DFT results

Calculations on intermetallic HfZrIr4Ga2 [Cmmm] with vdW-DF-cx (remark: doubtful: it includes the strain energy of another functional's geometry) yield a formation energy referenced to the I4/mmm phases of HfIr2Ga and ZrIr2Ga of 0.194 meV per atom.